Relaxed structures from a DFT study of interstitial Ar in B4C (Cm)

They can include metastable forms and reference structures, such as a clean host or a free molecule. Learned potentials proposed many of the starting structures, and made any amorphous part.

A periodic cell (ArB96C24), relaxed in DD-RSH-CAM with forces of up to 0.40 eV/Å left:
121
Lattice="-4.8622 0 8.8409 -8.7521 -5.594 -0.0004 8.7521 -5.594 0.0004" pbc="T T T"
C -7.053 -5.594 0.01
B 8.726 -5.595 0.009
B 0.84 -9.752 0.544
B -3.6 -6.959 0.498
B 0.903 -7.031 0.511
B 5.216 -6.951 0.512
B -3.634 -4.239 0.49
B 0.912 -4.154 0.51
B 5.217 -4.243 0.516
B 0.844 -1.435 0.542
B -2.034 -9.341 1.33
B -2.005 -7.574 1.284
B 2.404 -6.491 1.341
B 2.411 -4.694 1.342
B -2.038 -3.602 1.285
B -2.029 -1.852 1.334
B -0.616 -10.286 1.423
B 3.793 -7.476 1.443
B -6.416 -6.499 1.396
B -0.474 -6.536 1.442
B -6.421 -4.694 1.395
B 3.799 -3.703 1.444
B -0.612 -0.9 1.426
B -4.976 -7.494 1.455
B -1.896 -5.456 1.466
B -0.42 -4.662 1.467
B -4.99 -3.688 1.455
B -3.386 -6.997 2.217
B -3.404 -4.184 2.224
B 0.879 -9.756 2.288
B 0.988 -7.013 2.297
B 5.29 -6.96 2.277
B 1.004 -4.167 2.308
B 5.294 -4.222 2.276
B 0.881 -1.429 2.288
C -2.803 -5.588 2.737
B -2.556 -8.41 2.77
B 1.893 -5.595 2.798
B -2.569 -2.769 2.777
B -4.369 -8.367 2.921
B -8.823 -5.592 2.908
B -7.086 -5.592 2.852
B -4.38 -2.81 2.923
B 0.139 -5.595 2.97
C 1.055 -8.383 3.116
C 5.436 -5.591 3.089
C 1.056 -2.798 3.123
B -0.288 -8.41 3.591
Ar -4.765 -5.591 3.583
B 4.11 -5.592 3.596
B -0.286 -2.769 3.602
C -1.63 -8.407 4.073
C 2.781 -5.592 4.117
C -1.633 -2.778 4.07
C -6.337 -5.593 4.261
B -2.311 -5.589 4.267
C -5.129 -8.363 4.421
C -9.518 -5.591 4.407
C -0.64 -5.592 4.411
B 6.269 -5.594 4.429
C -5.133 -2.82 4.421
B 1.894 -8.38 4.46
B 1.899 -2.804 4.463
B -1.559 -7.039 4.921
B -1.556 -4.144 4.925
B -1.611 -9.757 4.952
B 2.787 -6.959 4.965
B 2.792 -4.225 4.965
B -1.61 -1.429 4.951
B -6.102 -6.949 5.055
B -6.1 -4.233 5.051
B -4.473 -9.261 5.778
B -4.504 -7.449 5.775
B -8.862 -6.5 5.787
B -3.029 -6.488 5.778
B -0.067 -6.491 5.775
B -8.861 -4.694 5.784
B -3.027 -4.689 5.778
B -0.065 -4.695 5.773
B -4.505 -3.736 5.777
B -4.477 -1.926 5.777
B -3.061 -10.272 5.859
B -7.461 -7.519 5.919
B 1.345 -7.455 5.877
B -7.463 -3.667 5.917
B 1.348 -3.727 5.881
B -3.064 -0.912 5.861
B -1.544 -9.767 6.697
B -1.523 -7.013 6.66
B 2.859 -6.967 6.713
B -1.518 -4.169 6.666
B 2.863 -4.217 6.712
B -1.546 -1.421 6.696
B -5.949 -6.938 6.784
B -5.952 -4.244 6.781
B -5.028 -8.371 7.231
B -9.413 -5.596 7.212
B -0.64 -5.593 7.196
B -5.032 -2.812 7.231
B -6.822 -8.411 7.348
B -11.211 -5.593 7.338
B -2.419 -5.591 7.275
B -6.827 -2.775 7.346
C -1.396 -8.376 7.501
C 3.002 -5.591 7.532
C -1.389 -2.807 7.506
C -5.865 -5.589 7.644
B -2.738 -8.406 7.969
B 1.645 -5.59 7.986
B -2.731 -2.777 7.972
C -4.062 -8.398 8.514
C -8.56 -5.595 8.499
C 0.296 -5.596 8.491
C -4.061 -2.788 8.511
B -7.072 -5.579 8.617
C -7.54 -8.422 8.805
B -0.545 -8.38 8.835
B -4.784 -5.594 8.782
C -3.103 -5.593 8.79
C -7.555 -2.767 8.798
B -0.526 -2.805 8.835

A periodic cell (ArB96C24, charge -1, net moment 1 μB), relaxed in DD-RSH-CAM with forces of up to 0.44 eV/Å left:
121
Lattice="-4.8622 0 8.8409 -8.7521 -5.594 -0.0004 8.7521 -5.594 0.0004" pbc="T T T"
B -0.026 -11.172 0.017
C -7.049 -5.584 0.01
B 0.855 -9.746 0.545
B 0.886 -7.047 0.536
B -3.645 -6.941 0.507
B 5.198 -6.916 0.521
B -3.559 -4.204 0.512
B 5.189 -4.241 0.515
B 0.878 -4.143 0.506
B 0.835 -1.424 0.546
B -2.074 -9.367 1.347
B -2.086 -7.617 1.296
B 2.406 -6.482 1.332
B 2.37 -4.697 1.348
B -2.001 -3.521 1.274
B -2.059 -1.79 1.336
B -0.613 -10.267 1.441
B 3.792 -7.471 1.446
B -6.428 -6.492 1.397
B -6.407 -4.689 1.39
B -0.552 -4.469 1.356
B 3.756 -3.706 1.444
B -0.617 -0.878 1.436
B -5.006 -7.492 1.455
B -4.961 -3.688 1.458
B -1.684 -5.829 1.575
B -0.458 -6.977 1.676
B -3.415 -6.996 2.229
B -3.345 -4.181 2.21
B 0.901 -9.741 2.301
B 1.082 -7.106 2.321
B 5.271 -6.94 2.288
B 0.924 -4.176 2.276
B 5.249 -4.226 2.287
B 0.873 -1.429 2.291
C -2.769 -5.597 2.73
B -2.622 -8.427 2.808
B 1.829 -5.595 2.777
B -2.568 -2.743 2.775
B -4.404 -8.374 2.927
B -8.813 -5.583 2.915
B -7.081 -5.59 2.857
B -0.011 -5.604 2.887
B -4.365 -2.816 2.927
C 5.409 -5.583 3.119
C 1.048 -2.809 3.121
C 1.154 -8.42 3.162
B -0.296 -8.191 3.154
Ar -4.75 -5.585 3.586
B 4.067 -5.591 3.588
B -0.3 -2.784 3.575
C -1.559 -8.389 3.99
C 2.732 -5.593 4.1
C -1.635 -2.763 4.076
C -6.326 -5.59 4.267
B -2.326 -5.598 4.28
B -2.467 -11.163 4.434
C -5.148 -8.368 4.421
C -9.502 -5.575 4.407
C -0.663 -5.591 4.402
C -5.113 -2.818 4.44
B -6.84 -2.809 4.49
B 1.887 -2.809 4.462
B -1.553 -9.713 4.911
B -1.549 -7.057 4.889
B -1.571 -4.142 4.921
B 2.792 -6.96 4.967
B 2.778 -4.233 4.964
B -1.596 -1.411 4.955
B -6.099 -6.956 5.051
B -6.082 -4.238 5.078
B -3.03 -10.245 5.849
B -4.475 -9.269 5.775
B -4.506 -7.461 5.771
B -8.848 -6.486 5.793
B -3.027 -6.504 5.769
B -0.067 -6.493 5.762
B -8.838 -4.678 5.783
B -3.033 -4.696 5.781
B -0.077 -4.696 5.764
B -4.494 -3.73 5.792
B -4.461 -1.911 5.783
B -7.459 -7.515 5.917
B 1.351 -7.455 5.881
B -7.445 -3.664 5.937
B 1.337 -3.726 5.882
B -3.041 -0.889 5.868
B -1.519 -7.02 6.647
B -1.516 -9.749 6.69
B 2.865 -6.959 6.716
B -1.529 -4.171 6.662
B 2.855 -4.22 6.712
B -1.524 -1.402 6.702
B -5.945 -6.948 6.781
B -5.944 -4.24 6.802
B -5.031 -8.381 7.229
B -9.365 -5.572 7.228
B -0.654 -5.593 7.183
B -5.022 -2.799 7.237
B -6.833 -8.412 7.35
B -11.184 -5.576 7.342
B -2.438 -5.607 7.271
B -6.819 -2.758 7.359
C -1.379 -8.369 7.509
C 2.992 -5.585 7.544
C -1.397 -2.802 7.496
C -5.842 -5.606 7.639
B -2.722 -8.398 7.977
B 1.631 -5.591 7.992
B -2.735 -2.769 7.975
C -4.054 -8.406 8.499
C -8.485 -5.58 8.53
C 0.274 -5.581 8.48
C -4.058 -2.767 8.514
B -6.987 -5.634 8.673
C -7.574 -8.43 8.803
B -0.519 -8.37 8.84
B -4.805 -5.576 8.789
C -3.141 -5.606 8.793
B -0.557 -2.801 8.838
C -7.548 -2.714 8.81

A periodic cell (ArB96C24, charge -2), relaxed in DD-RSH-CAM with forces of up to 0.21 eV/Å left:
121
Lattice="-4.8622 0 8.8409 -8.7521 -5.594 -0.0004 8.7521 -5.594 0.0004" pbc="T T T"
B -0.028 -11.165 0.022
C -7.049 -5.58 0.014
B 4.298 -2.802 0.002
B -3.66 -6.954 0.518
B 5.199 -6.917 0.518
B -3.552 -4.211 0.51
B 5.182 -4.248 0.52
B 0.896 -4.118 0.505
B 0.834 -1.415 0.547
B 0.851 -9.739 0.55
B 0.871 -7.034 0.564
B -2.085 -7.621 1.306
B 2.411 -6.466 1.337
B 2.371 -4.683 1.344
B -0.534 -4.447 1.338
B -1.99 -3.517 1.267
B -2.06 -1.787 1.334
B -0.623 -10.264 1.447
B -2.1 -9.383 1.355
B 3.792 -7.468 1.444
B -6.432 -6.493 1.399
B -6.409 -4.687 1.39
B 3.745 -3.707 1.442
B -0.618 -0.874 1.438
B -5.018 -7.504 1.454
B -4.956 -3.689 1.454
B -1.614 -5.825 1.567
B -0.475 -7.077 1.764
B -3.416 -7.002 2.224
B -3.332 -4.188 2.204
B 0.904 -9.727 2.304
B 1.116 -7.09 2.325
B 5.27 -6.943 2.286
B 0.919 -4.162 2.266
B 5.228 -4.234 2.288
B 0.87 -1.424 2.295
C -2.756 -5.602 2.718
B -2.636 -8.446 2.815
B -0.038 -5.628 2.845
B 1.837 -5.589 2.763
B -2.566 -2.745 2.769
B -4.405 -8.375 2.931
B -8.815 -5.577 2.916
B -7.084 -5.585 2.858
B -4.364 -2.818 2.922
B -0.328 -8.185 3.071
C 5.405 -5.591 3.124
C 1.057 -2.803 3.128
C 1.154 -8.412 3.156
Ar -4.725 -5.584 3.575
B 4.057 -5.581 3.576
B -0.299 -2.8 3.552
C -1.564 -8.407 3.99
C 2.729 -5.586 4.103
C -1.631 -2.766 4.069
C -6.311 -5.589 4.261
B -2.322 -5.605 4.271
B -2.466 -11.166 4.436
C -5.147 -8.366 4.427
C -9.502 -5.576 4.41
C -0.662 -5.594 4.39
C -5.116 -2.817 4.437
B -6.854 -2.811 4.485
B 1.889 -2.804 4.469
B -1.554 -9.713 4.914
B -1.549 -7.071 4.88
B -1.569 -4.148 4.915
B 2.787 -6.958 4.963
B 2.779 -4.229 4.968
B -1.591 -1.415 4.953
B -6.097 -6.952 5.057
B -6.081 -4.235 5.076
B -4.473 -9.267 5.782
B -4.506 -7.458 5.775
B -8.846 -6.487 5.796
B -3.025 -6.506 5.764
B -0.07 -6.495 5.754
B -8.839 -4.68 5.787
B -3.032 -4.699 5.776
B -0.078 -4.699 5.759
B -4.495 -3.729 5.791
B -4.464 -1.911 5.779
B -3.029 -10.251 5.854
B -7.458 -7.514 5.924
B 1.349 -7.455 5.877
B -7.446 -3.665 5.935
B 1.337 -3.724 5.886
B -3.038 -0.893 5.868
B -1.521 -7.023 6.642
B -1.516 -9.754 6.695
B 2.862 -6.957 6.713
B -1.531 -4.175 6.657
B 2.855 -4.216 6.717
B -1.52 -1.407 6.702
B -5.942 -6.942 6.788
B -5.948 -4.239 6.804
B -5.03 -8.377 7.237
B -9.357 -5.578 7.235
B -0.657 -5.597 7.176
B -5.024 -2.794 7.235
B -11.183 -5.58 7.345
B -2.442 -5.609 7.268
B -6.834 -8.41 7.359
B -6.819 -2.757 7.356
C -1.385 -8.372 7.512
C 2.988 -5.584 7.548
C -1.396 -2.807 7.492
C -5.839 -5.6 7.643
B -2.724 -8.381 8
B 1.627 -5.585 7.999
B -2.728 -2.767 7.987
C -4.058 -8.396 8.509
C -8.478 -5.593 8.541
C 0.267 -5.583 8.474
C -4.056 -2.745 8.504
B -6.971 -5.664 8.702
C -7.574 -8.429 8.817
B -0.517 -8.373 8.839
C -3.151 -5.59 8.782
B -4.793 -5.528 8.787
C -7.546 -2.713 8.808
